Q: What does SCAN give for trigonal Hf₃WFe₈ (P3m1, No. 156) (remark: doubtful: it includes the strain energy of another functional's geometry)?
A: The enthalpy of formation is -0.15 eV/atom.